DFT results

Compound; Symmetry; System; Theory; Remark; Result
6H-BaFeO₃; P6₃/mmc; neutral Oᵢ, 30-atom cell; HSE06; doubtful: the cells may be in different spin or electronic states, so their differences needn't come from the stated change; "total magnetization of the cell 20.03 μB; maximum spin magnetic moment on a single atom 4.028 μB"
Ba1 Mg2 Sb2; C2/c; Se_Sb, 1 in 16; r²SCAN; doubtful; total magnetization of the cell 0.995 μB
Ac1 Bi1 Cd2 O6; R3; N_O (site 1 of 2), 1 in 18; PBEsol; -; "total magnetization of the cell 1 μB; maximum spin magnetic moment on a single atom 0.613 μB"
Cd2 Hg1 S4 Zn1; Pm; Cu_Hg, 1 in 4; r2SCAN+D3(BJ)-ATM; -; "total magnetization of the cell 0.969 μB; maximum spin magnetic moment on a single atom 0.374 μB"
C2 Ga2 Mn1 V3; P3m1; Ti_Mn, 1 in 4; PBEsol; doubtful; total magnetization of the cell 4.621 μB
Cd3 In1 O6 Sc1; R3m; neutral V_Sc, 44-atom cell; r²SCAN; -; "total magnetization of the cell 3 μB; maximum spin magnetic moment on a single atom 0.312 μB"
Ni3GeS4; I-42m; Cr substituting for Ni (site 1 of 2), 1 in 12; BEEF-vdW; doubtful; total magnetization of the cell 1.773 μB
CdZn4Se2Te3; Cm; P substituting for Te (next to 3 Cd and 1 Zn), 1 in 9; r2SCAN+rVV10; doubtful: the moment doesn't fit the electron count, so bands are partly filled on this k-mesh; "total magnetization of the cell 0.553 μB; maximum spin magnetic moment on a single atom 0.109 μB"
In1 O6 Y3; R-3; Hg_In (site 2 of 2), 1 in 4; LDA; -; "total magnetization of the cell 1 μB; maximum spin magnetic moment on a single atom 0.159 μB"
Au1 Pt9 V2; P4/mmm; neutral Vac_Pt (site 1 of 4), 24-atom cell; PBEsol; doubtful; total magnetization of the cell 0.752 μB
1T-chromium ditelluride; -; neutral Hᵢ, 27-atom cell; LDA; doubtful; total magnetization of the cell 22.14 μB
Mg2Cd2Zn3O7; R3m; neutral Mg vacancy (site 1 of 2), 42-atom cell; r²SCAN; doubtful: the moment doesn't fit the electron count, so bands are partly filled on this k-mesh; "total magnetization of the cell 1.899 μB; maximum spin magnetic moment on a single atom 0.332 μB"